1. ferroelectric orthorhombic HfO$_{2}$, Ta-on-Hf substitution complexed with a Sr-on-Hf substitution, charge 0, spin 1/2, about C1 symmetry, nucleus: O with 3 Hf at 2.03 to 2.14 Å, 4.55 Å from the atom with the most spin: r²SCAN on HSE06 geometries (remark: this charge is never the stable one; the electron may be partly the host's own) ¹⁷O nuclear quadrupole coupling e²Qq/h 1.43 MHz, atomic spin population (Voronoi partitioning) 0.023 electrons
2. corundum (Al$_{2}$O$_{3}$), Pt at an interstitial site, charge +1, spin 1/2, about C1 symmetry, nucleus: O with 4 Al at 1.86 to 1.99 Å, 2.48 Å from the atom with the most spin: r²SCAN on HSE06 geometries ¹⁷O nuclear quadrupole coupling e²Qq/h 2.91 MHz, atomic spin population (Voronoi partitioning) -0.010 electrons